Simulation summary

F4̄3m InAs (110) covered by F4̄3m TiCoSb (110) by r²SCAN+rVV10 => work of separation W_sep 2.13 J/m², shortest interatomic distance across the interface 2.34 angstrom, interface dipole potential step ΔV -0.110 eV